| formula | symmetry | case | theory | remark | result |
|---|---|---|---|---|---|
| NaMgSb | P4/nmm | temperature: 900, bands: hse06, carriers: holes, doping: 19 | AMSET without the carriers' screening of phonons (r2SCAN's bands fitted to HSE06's, with spin-orbit coupling) | - | AMSET thermopower at 900 K for 10¹⁹ cm⁻³ hole doping 497 μV/K; (S²σ)_max for hole doping (AMSET, T = 900 K) 17.9 μW/(cm K²); p-type PF_max (AMSET, best axis, 900 K) 26.1 μW/(cm K²); AMSET p-type PF_best/PF_worst at 900 K and the optimal doping for the best axis 15.7; maximum p-type thermoelectric figure of merit at 900 K (assumed κ_L) 0.85 |
| Cu₂SiTe₃ | Pnma, orthorhombic | - | HSE06 | - | calculated band gap E_g 0.82 eV |
| Cs₄FeWO₈ | P2₁/m, monoclinic | - | r2SCAN+U | the magnetic order is undecided | site magnetic moment (max.) 1.43 Bohr magnetons; magnetisation μ_0M 0.00 T; energy advantage of parallel spin alignment over the best alternative arrangement 0.0 meV per magnetic atom |
| Al4Rh2O9 | C2/m | - | HSE06 | - | cell volume per atom 10.1 Å^3/atom |